Calculated properties

According to HSE12s, PdBaGe$_2$ (R$\bar{3}$m) has a calculated band gap of 0.00 eV.

According to hybrid DFT (HSE06), a slab cut parallel to the (010) plane of NiCdF$_4$ (about 10 Å thick ({110} on the underlying tetragonal axes), with Cl for the outermost F) has a maximum atom-resolved spin moment of 1.796 Bohr magnetons.

According to DFT (r2SCAN), an In dopant on a Sc site (site 1 of 2) in ScY$_3$O$_6$ (R$\bar{3}$) (1 in 4) has an energy of substitution of 5.26 eV.

At the PET-MAD-S 1.6 (machine-learned potential) level, half-Heusler IrTaGe shows a formation energy of -0.67 eV/atom.

According to r²SCAN+SOC, a neutral H interstitial in EuGe2-type BaSi$_2$ (27-atom cell) (remark: doubtful) has a DOS near E$_F$ (about ±0.4 eV) of 0.244 states/eV per atom.

At the DFT (r2SCAN) level, ZnAg$_2$AsSe$_4$ (I$\bar{4}$) shows a DOS near E$_F$ (about ±0.4 eV) of 0.309 states/eV per atom.

According to rev-vdW-DF2, a neutral vacant S site (site 3 of 4) in SnTi$_2$TaS$_8$ (C2/m) (24-atom cell) has a DOS near E$_F$ (about ±0.4 eV) of 0.376 states/eV per atom.

According to DFT-PBEsol, a Li dopant on a Ga site (site 2 of 3) in Ga$_4$Zn$_3$Ca$_2$Si (C222) (1 in 12) has an energy of substitution of 0.25 eV.

According to hybrid DFT (HSE06), a Pd dopant on a Zn site in ZnTe (P6$_4$22) (1 in 12) has a calculated widest band gap in the vicinity of the Fermi level of 0.413 eV and a calculated ε(lowest unoccupied) − ε(highest occupied) of 0.000 eV. When undoped ZnTe (phase not stated) is measured, the band gap is 2.26 eV (300 K, direct; zincblende and wurtzite not distinguished).

According to SOGGA, Zn$_2$HfMg(110) (Fm$\bar{3}$m) (9.1 Å film) (remark: doubtful: it includes the strain energy of another functional's geometry) has a γ$_{surf}$ of 1.55 J m⁻².

At the BLYP level, the (110) surface of MgSc2Ir (Fm-3m) (9.4 Å film) (remark: doubtful: it includes the strain energy of another functional's geometry) shows a γ$_{surf}$ of 0.87 J m⁻².

According to DFT-PBEsol, the (100) surface of Ba2Cu2O3 (C2/m) (12.9 Å film) has an ionization potential of 3.44 eV.

According to hybrid DFT (HSE06), Au$_2$Cs$_4$AsP (Amm2) has an elastic Debye temperature θ$_D$ of 94.33 K.

At the hybrid DFT (HSE06) level, a 2D sheet of SnMgGe$_2$O$_6$ (R3) (1 layer) (remark: doubtful) shows an ionization potential of 6.55 eV.

According to DFT-PBEsol, a Ba dopant on a La site (20-fold site) in Co$_4$LaB (P6/mmm) (1 in 6) has an energy of substitution of 1.98 eV.

At the MACE-MPA-0+D3(BJ) (machine-learned potential) level, a neutral vacant Cd site (site 1 of 4) in Zn$_3$Cd$_4$SeTe$_6$ (R3m) (42-atom cell, from the pure elements) shows a ΔE$_f$ of 1.63 eV.